We ran r2SCAN with half a core hole on an O atom (neighbours Zn at 1.98 Å (which has 4 O), Zn at 2.00 Å (4 O), In at 2.16 Å (5 O), In at 2.20 Å (6 O)) in underdense amorphous InGaZnO₄ of density 5.53 g/cm³ (sample 7, generated by quenching, no defect introduced, smeared by 1 eV, energy axis anchored to the peak position measured for ZnO) (remark: such values missed their lab check; a learned potential made the glass) and found that its rising-edge energy at 0.25 Mb in the O K-edge absorption spectrum is 532.07 eV, its centroid energy of the O K-edge absorption spectrum between 528 and 548 eV is 538.43 eV, its oxygen K-edge absorption peak energy (1st of 2 peaks) is 534.0 eV and its energy of the 2nd of 2 maxima in the oxygen K-edge X-ray absorption spectrum is 536.7 eV.